- KZrSe₂ in P6₃/mmc, no. 194: r2SCAN+rVV10 intermediate plasma frequency ωp normalized to the smallest ωp 10.0
- Cs₃Zr₄Se₈ in R3m, no. 160: r2SCAN+rVV10 intermediate plasma frequency ωp normalized to the smallest ωp 11.9
- Ca₅Ga₆As₂ in R-3m, no. 166: r2SCAN intermediate plasma frequency ωp normalized to the smallest ωp 5.6
- Ba₃Pd₂Bi₂S in R-3m, no. 166: r2SCAN intermediate plasma frequency ωp normalized to the smallest ωp 14.0